Computed values

r2SCAN meta-GGA predicts that Ba2InGa3 (Fmmm) has a lattice constant a of 9.069 Å, a b-axis length of 10.37 Å and a lattice constant c of 15.71 Å. r2SCAN meta-GGA gives As$_{\mathrm{O}}$ (next to 1 Ti and 2 V) in TiVO$_4$ (I4$_1$md) (1 in 24) a lattice constant a of 6.500 Å, a lattice constant c of 6.092 Å, a ⟨d$_{NN}$⟩ (dopant site, 3-fold coordination) of 1.984 Å and a relative change in volume per atom of 5.825 %.